Computed values

[GLLB-SC] Sn2PtS6 (C2/m) (remark: doubtful): conduction-band effective mass = 0.50 m0